Simulation summary

DFT-LDA gives monoclinic NbI₃Br (C2/m) (remark: doubtful: it includes the strain energy of another functional's geometry) a heat of formation of -0.94 eV per atom. rVV10 gives Se substituting for Te in 1T-HfTe2 (P-3m1) (1 in 18) a ΔE_sub of -0.73 eV. HISS predicts that cubic Ti₄NiPt₃Ge₄ (P4̄3m) has a calculated bandgap energy of 1.10 eV. r2SCAN meta-GGA predicts that orthorhombic Ag₂H₂F₅ (Immm) has a V/N of 13.3 Å^3/atom. r2SCAN+SOC predicts that neutral V_Al (12-fold site) in rhombohedral In₆Al₇ (R3̄m) (aluminum-rich, 26 atoms/cell) (remark: doubtful: it includes the strain energy of another functional's geometry) has an E_form of 0.08 eV. LAK gives orthorhombic HfSn₂GeO₈ (Cmmm) an electron effective mass m* of 0.31 m_0. PBEsol0 gives monoclinic Mg₄SnTe₄Se (Cm) a calculated bandgap energy of 2.60 eV. r2SCAN+D3(BJ) predicts that a 2D form of orthorhombic GaAlS₃ (Cmc2₁) (1-layer-thick film) has a cleaving energy of 0.31 J m-2. r2SCAN meta-GGA gives the (100) surface of ScNbSi (P4/nmm) (7.7 Å film) a work function Φ of 3.71 eV. r2SCAN meta-GGA gives N_O (site 2 of 4) in orthorhombic SiO₂ (Pmma) (on 1 of 24 sublattice sites) a net spin magnetisation per cell of 1 μB and a maximum spin magnetic moment on a single atom of 0.604 μB. r2SCAN+SOC predicts that tetragonal Mg₃Pt₂Au (P4/mmm) has a N(E) within ~0.4 eV of E_F of 0.249 states/eV per atom. HISS gives orthorhombic NbVO₅ (Pmn2₁) a calculated widest DOS gap near the Fermi level E_F of 4.226 eV and a calculated HOMO-LUMO gap of 4.226 eV. HSE06 hybrid DFT gives the (110) facet of orthorhombic Fe₄PdNi₅ (Pmmm) (6.1 Å thick) a calculated bandgap energy of 0.00 eV. rSCAN predicts that B_Te in NiAs-type ScTe (P6₃/mmc) (25% B doping) has a N(E) within ~0.4 eV of E_F of 0.755 states/eV per atom. r2SCAN meta-GGA predicts that orthorhombic TiW₂MoAl₁₂ (Pmm2) has a unit-cell parameter a of 3.765 Å, a cell parameter along the b axis of 8.328 Å and a c of 7.661 Å. HSEsol gives the (001) facet of tetragonal CaMn₄Ge₆ (I4̄2m) (13.1 Å thick) a net spin moment of 1.03 μB/atom. HSE06 hybrid DFT gives the (112̄0) facet of hexagonal MnCuGa (P6̄m2) (8.1 Å thick) a calculated bandgap energy of 0.00 eV. GGA-PBEsol gives a thin (001)-oriented layer of MgAs₂ (approx. thickness 8 Å, Bi instead of the outermost As) an E_vac − E_CBM of 3.45 eV. vdW-DF-cx predicts that Ag_Cd in chalcopyrite CdSnP₂ (on 1 of 8 sublattice sites) (remark: doubtful: it includes the strain energy of another functional's geometry) has a ΔE_sub of 1.05 eV. PBEsol+U predicts that tetragonal CrBr₂ (P4₂/mnm) has a net spin moment of 1.33 μB/atom. HSE06 hybrid DFT gives C_N in orthorhombic Zr₄PN₂ (Cmcm) (on 1 of 8 sublattice sites) (remark: doubtful: the cell isn't fully relaxed) a N(E) within ~0.4 eV of E_F of 0.337 states/eV per atom. r2SCAN meta-GGA gives tetragonal TaWB (P4/mbm) a heat of formation of -0.47 eV per atom. HSE06 hybrid DFT predicts that the (11-20) surface of Mg4IrPtAl2 (P-6m2) (6.5 Å film) has a work function Φ of 4.03 eV. GGA-PBEsol gives Cd_Ru in L12 NbRu₃ (Pm3̄m) (on 1 of 24 sublattice sites) a N(E) within ~0.4 eV of E_F of 1.027 states/eV per atom. DFT-LDA predicts that the (100) facet of monoclinic NbPd (C2/m) (13.6 Å thick) (remark: doubtful: it includes the strain energy of another functional's geometry) has a specific surface energy of 2.16 J m-2. GGA-PBEsol gives the (110) surface of Ag5Zn2Ga4 (C2/m) (9.0 Å film) a N(E) within ~0.2 eV of E_F of 0.298 states/eV per atom. PET-OMat-S (machine-learned potential) gives a neutral S vacancy (next to 4 Sc) in YSc4CuS8 (R3m) (28-atom cell, from the pure elements) an E_form of 4.24 eV. GGA-PBEsol predicts that Nb_V in orthorhombic VGa₂O₄ (Imma) (on 1 of 4 sublattice sites) has a N(E) within ~0.4 eV of E_F of 0.284 states/eV per atom, a spin polarisation of the electronic states near the Fermi level of -11.27 %, a net spin magnetisation per cell of 0.809 μB and a maximum spin magnetic moment on a single atom of 1.970 μB. HSE03 gives the (111) facet of cubic PuRh₃ (Pm3̄m) (9.1 Å thick) a N(E) within ~0.2 eV of E_F of 1.098 states/eV per atom. vdW-DF2 gives Nb_Hf in a sheet of HfZrS₂Te₂ (on 1 of 6 sublattice sites) (remark: doubtful: it includes the strain energy of another functional's geometry) a ΔE_sub of 1.85 eV. GGA-PBEsol gives Sc_Ta in tetragonal MgTa₂Pd₉ (P4/mmm) (on 1 of 8 sublattice sites) (remark: doubtful) a ΔE_sub of -2.10 eV. DFT-LDA gives A15 Ti₃Ir a N(E) within ~0.4 eV of E_F of 1.363 states/eV per atom.